First-principles data

Crystal; Symmetry; System; Functional; Remark; ΔHf [eV/atom]
MgCd2Se3 (magnesium cadmium selenide); P3m1; P3m1 ordered phase, 17% dissimilar pairs; SevenNet-l3i5 (machine-learned potential); -; -0.83
InCuSe (indium copper selenide); Cmme; -; PBE; -; 0.05
AuIn2Sb2 (gold indium antimonide); Aea2; -; MACE-MPA-0 (machine-learned potential); -; -0.06
ordered Sn0.5Ge0.25Si0.25; R3m; -; LDA; doubtful: it includes the strain energy of another functional's geometry; 0.07
ThCr2Si2-type As2BaPd2; -; -; r2SCAN; -; -0.84
CoCu; Pm-3m; -; PBEsol; -; 0.28
CsLiNb2O6 (cesium lithium niobium oxide); R32; -; PBE; doubtful: it includes the strain energy of another functional's geometry; -2.25
Hf2N2O; Cmc21; -; MACE-MPA-0 (machine-learned potential); doubtful: it relaxed to a cell whose proportions differ from the given one's by over 8%; -2.32
PbSi2 (lead silicide); P3m1; -; MACE-MPA-0 (machine-learned potential); -; 0.35
PbZrO3; P4mm; -; LDA; -; -2.87
Ti2GeSi3; C2; -; MS2; doubtful: it includes the strain energy of another functional's geometry; -0.44
Al8BSi5; R-3m; -; PET-OMat-S (machine-learned potential); -; 0.26
MgCuSe2 (magnesium copper selenide); P3m1; -; PET-MAD-S 1.6 (machine-learned potential); -; -0.73
KAgIn2Se4 (potassium silver indium selenide); I-4; -; LDA; doubtful: it includes the strain energy of another functional's geometry; -0.51
Cu2H; C2/m; -; PET-OMAD-S (machine-learned potential); -; 0.04
STeW; R3m; -; r2SCAN+rVV10; doubtful: it includes the strain energy of another functional's geometry; -0.45
ordered Mg0.375Zn0.625O; Pm; -; MACE-MPA-0+D3(BJ) (machine-learned potential); -; -2.02
AuAg9InSb (gold silver indium antimonide); Pm; -; vdW-DF-cx; -; -0.01
In6Ga2Te7S; Amm2; -; PET-OMat-S (machine-learned potential); -; -0.32
Hg3SSeTe; Imm2; -; revPBE; -; -0.29
Na-In-Sn compound Na2InSn; P63/mmc; -; PBE; -; -0.14
MoIr2B4 (molybdenum iridium boride); Immm; -; MACE-MPA-0 (machine-learned potential); doubtful: it relaxed to a cell whose proportions differ from the given one's by over 8%; -0.16
AgAlGe2O6; R-3; -; PW91; doubtful: it includes the strain energy of another functional's geometry; -1.74
GeHfIn2O7; Cm; -; PBEsol; doubtful: it includes the strain energy of another functional's geometry; -2.11
GdB6; Pm-3m; -; PET-OMat-S (machine-learned potential); -; -0.45
Lu9V10Ge10 (lutetium vanadium germanide); Immm; -; PBE; -; -0.47
InGa3O6; Cm; -; PBEsol; -; -1.87
Y-Zr-Ni-Al compound YZr2Ni3Al3; Ima2; -; PBEsol; doubtful: it includes the strain energy of another functional's geometry; -0.64
ordered BaTe0.75Se0.25; Pm-3m; -; RPBE; doubtful: it includes the strain energy of another functional's geometry; -1.80
Hf3Cu4Ge2 (hafnium copper germanide); P-62m; -; r2SCAN; -; -0.47
As2GaIn2Sb; Imm2; -; revPBE; -; -0.26
CGePb2; P3m1; -; revPBE; -; 1.02